{"formula": "RbAuF4", "sg": "I4/mcm, tetragonal", "case": "electron transport", "xc": "r2SCAN with spin–orbit coupling", "remark": "The electrons are so heavy that they may hop rather than move in bands, which the calculation assumes", "(S²σ/τ)_max at T = 300 K [×10¹⁰ W/(m K² s)]": 8.6, "(S²σ/τ)_max at T = 600 K [×10¹⁰ W/(m K² s)]": 7.5, "(S²σ/τ)_max at T = 900 K [×10¹⁰ W/(m K² s)]": 5.8}